First-principles data

| Crystal | Space group | Functional | Calculated bandgap [eV] |
|---|---|---|---|
| LaZrSbO6 | P312 | DFT-r2SCAN | 3.98 |
| Hf7TiSn8O32 | Fmmm | r²SCANh | 3.79 |
| orthorhombic CIF3 (iodotrifluoromethane) | No. 64 | DD-RSH-CAM with spin-orbit coupling | 6.63 |
| monoclinic BaPbSi2O6 | No. 4 | DD-RSH-CAM with spin-orbit coupling | 6.38 |